Computed values

We ran r2SCAN molecular dynamics on the recoil ejection of Hf from the surface of pristine monoclinic HfO$_{2}$($\bar{1}$11) (kick 25° from the outward normal at a random open azimuth to the Hf atom, which has 6 Hf-O bonds to the surface and lies 0.91 Å below the highest atom, 1.31 nm² cell at 0 K, one trajectory after a recoil of 28.91 eV, the departing fragment being the kicked atoms with any ligands that hung on them, less any that have broken away) (remark: may be off, as the trajectory didn't conserve energy well) and found that its rise of the departing fragment at 94.41 fs is 3.51 Å, its rise of the departing fragment at 120 fs is 4.01 Å, its rise of the departing fragment at 152.74 fs is 4.52 Å, its rise of the departing fragment at 186.73 fs is 5.02 Å, its rise of the departing fragment at 218.57 fs is 5.52 Å and its rise of the departing fragment at 260.73 fs is 6.01 Å.